DFT results

At the r²SCAN+D3(BJ)-ATM level, monoclinic K2HgBr2Cl2 [C2/m] (remark: doubtful: it includes the strain energy of another functional's geometry) shows a formation enthalpy of -1.59 eV atom⁻¹.

At the r²SCAN level, orthorhombic HfIrPtAu [Pmmm] shows a formation enthalpy of -0.77 eV atom⁻¹.